First-principles data

| formula | space group | functional | ΔE$_{f}$ [eV/atom] |
|---|---|---|---|
| tetragonal Na$_{6}$CuF$_{8}$ | I4/mmm, no. 139 | r²SCAN+U | -2.75 |
| orthorhombic BaGdAgS$_{3}$ | Cmcm, no. 63 | r²SCAN+rVV10 | -1.91 |
| tetragonal WPd$_{6}$Cu | P4/mmm, no. 123 | r²SCAN | -0.10 |
| tetragonal Zr$_{4}$TiZn$_{5}$ | P4/mmm, no. 123 | r²SCAN | -0.30 |
| triclinic C$_{13}$H$_{14}$AgBF$_{4}$N$_{2}$S$_{2}$ | P$\bar{1}$, no. 2 | r²SCAN+rVV10 | -0.45 |
| monoclinic KSn$_{2}$Se$_{4}$ | Cm, no. 8 | r²SCAN+rVV10 | -0.70 |
| orthorhombic CsRhUSe$_{3}$ | Cmcm, no. 63 | r²SCAN+rVV10 | -1.24 |
| Rb3K2TlCl6 | C2/m | r²SCAN+rVV10 | -2.10 |
| Ba3Cu3Sc3InO12 | I222 | r²SCAN | -2.56 |
| hexagonal Ti$_{4}$InSbN$_{2}$ | P$\bar{6}$m2, no. 187 | r²SCAN | -1.16 |
| K2TiSb2Se6 | C2/m | r²SCAN+rVV10 | -0.93 |
| tetragonal CaLaSn | P4/nmm, no. 129 | r²SCAN | -0.74 |
| rhombohedral SrHTe | R3m, no. 160 | r²SCAN+rVV10 | -1.31 |
| Sc6Mg7 | R-3m | r²SCAN | 0.04 |
| SrAgBiCl6 | P-31c | r²SCAN+rVV10 | -1.62 |
| tetragonal TlAg$_{2}$AlSe$_{4}$ | I$\bar{4}$, no. 82 | r²SCAN+rVV10 | -0.46 |